First-principles data

| formula | symmetry | method | density of states within about 0.2 eV of the Fermi level [states/eV per atom] |
|---|---|---|---|
| Y5SbP4 | Immm | r2SCAN+rVV10+SOC | 0.100 |